HgGaAlTe3Se (P1) by TASK => calculated band gap 1.64 eV
Tl2PBi (I-42d, tetragonal) by HSE12s+SOC => calculated band gap 0.00 eV
magnesium cyanamide (MgCN2) (R-3m, rhombohedral) by RS-DDH+SOC => calculated band gap 6.38 eV
Ba2AuCu (R3m, rhombohedral) by DFT-HSE06 => calculated band gap 0.00 eV